First-principles data

15R-ZnS [#160], -3.6% uniaxial strain along [11-20]
functional: mBJ
effective mass of electrons: 0.27 m_e
expt.: unstrained ZnS (hexagonal (C6v)): electron mass 0.28 m_e (single crystal)

orthorhombic O10 Ta3 V1 [#38], +4.5% shear strain between [001] and [100]
functional: r2SCAN
E_strained − E_unstrained: -0.927 meV/atom
shear stress component: -0.171 GPa

MgCdZn2Te4 [Cm]
functional: PW91
orientationally averaged effective hole mass (harmonic average): 0.254 m_e

orthorhombic Co1 Fe2 Pt1 [#38]
functional: MACE-MPA-0 (machine-learned potential)
bulk modulus B: 196 GPa

Ba2Co2OS2F2 [I4/mmm]
functional: PBE
density of electronic states g(E) within roughly 0.2 eV on either side of the Fermi level: 0.457 states/eV per atom
spin polarization ratio near the Fermi energy: -37.29 %
largest local magnetic moment (spin contribution): 2.260 Bohr magnetons

tetragonal As1 Li1 O2 [#99], on the lattice of LiSbO2
functional: SCAN
calculated Eg^dir: 1.754 eV

breithauptite (NiSb) [#194], started as P63/mmc
functional: PBE
E_f: -0.27 eV per atom
expt.: formation enthalpy -20 kcal/mol (298 K)

monoclinic Cs4 Fe1 O5 Sb1 [#8]
functional: r2SCAN
largest local magnetic moment (spin contribution): 3.860 Bohr magnetons

cubic Ag7 Nb1 [#229]
functional: r2SCAN
volume: 17.6 A^3/atom

orthorhombic CsPbBr3 [Pnma], -1.2% biaxial strain in the (001) plane
functional: PBEsol
longest Br–neighbour distance in the first coordination sphere: 3.180 Å
strain perpendicular to the (001) plane: 1.080 %

tetragonal Al3 Co3 Nb2 [#115]
functional: PBEsol
crystal density: 6.833 g/cc
average nearest-neighbor distance: 2.636 Å
a-axis length: 3.728 Å
c-axis lattice parameter: 7.757 Å
mean bond length between the Al site and its 12 nearest neighbours: 2.678 Å

SnSSe, sheet, +2.4% uniaxial strain along a shortest lattice vector
functional: r2SCAN
remark: doubtful
CBM depth below vacuum: 5.54 eV

tetragonal Fe1 Ga2 Te4 [#111]
functional: PW91
calculated band gap Eg: 0.00 eV

orthorhombic C1 Si1 [#25], +3% biaxial strain in the (100) plane
functional: PBEsol
density of electronic states g(E) within roughly 0.4 eV on either side of the Fermi level: 0.148 states/eV per atom
average in-plane stress (σxx + σyy)/2 (tensile > 0): 11.75 GPa

Nb2 Se3 Te1, isolated sheet, +1% biaxial strain in its plane
functional: rev-vdW-DF2
remark: doubtful
vacuum work function: 5.64 eV

rhombohedral Li2 O6 Sb1 Ta1 [#148]
functional: PBE
volume: 10.8 A^3/atom